Calculated properties

Crystal	Case	Functional	Remark	R_O-N [angstrom]	Wavenumber of the highest harmonic normal mode of the defect in a frozen host [cm⁻¹]	Bader effective charge of that O [e]	Bader effective charge of that N [e]
substitutional N at the O site in amorphous Ga2O3	charge +1, as N bonded to an O, with O bonded to Ga at 1.85 Å, and N bonded to Ga at 1.93 Å, Ga at 1.98 Å, Ga at 2.05 Å	DFT (r2SCAN)	a learned potential made the glass	1.511	806	-0.81	-0.98
substitutional N at the O site in amorphous InGaZnO4	charge +1, as N bonded to an O, with O bonded to Zn at 1.98 Å, In at 2.17 Å, and N bonded to Ga at 1.93 Å, Zn at 2.03 Å, In at 2.25 Å	DFT (r2SCAN)	a learned potential made the glass	1.532	745	-0.90	-0.87